Within PBEsol, HfRhP in Pnma, orthorhombic ((001) plane strained biaxially by +1.5%) is found to have a near-Fermi-level density of states (DOS, window half-width ≈ 0.4 eV) of 0.236 states/eV per atom, an energy relative to the unstrained structure of 8.010 meV/atom and a mean in-plane stress (negative in compression) of 5.698 GPa. Zr2Si in I4/mcm, tetragonal was studied in r2SCAN+D3(BJ), where its E_form equals -0.9 eV/atom. Experiment gives it a formation enthalpy of -208.5 kJ/mol, or -0.7203 eV/atom (tetragonal). Hf2CrSi2 in C2/m (spins ferromagnetic) was studied in LDA, where its total magnetic moment per atom equals 0.2 μB per atom. Within LDA, BaWAs3 in C2/m, monoclinic is found to have a computed band gap of 0.0 eV. Within HSE06, Y5CoHg4 in P4/mmm is found to have a total magnetic moment per atom of 0.1 μB per atom. RbBaCl3 in R-3 (on the lattice of RbPbCl3) was studied in HSE06, where its computed band gap equals 6.7 eV. RhPd in I41/amd, tetragonal (+3% strain applied along the [001] axis) was studied in r2SCAN, where its near-Fermi-level density of states (DOS, window half-width ≈ 0.2 eV) equals 1.701 states/eV per atom, its mean Fermi speed equals 3.061 10⁵ m/s, its energy relative to the unstrained structure equals 7.992 meV/atom and its σ (uniaxial, tension positive) equals 5.909 GPa. Within r2SCAN, Pb2MgSnS4 in Pmm2, orthorhombic is found to have an average volume per atom of 24 Å³/atom.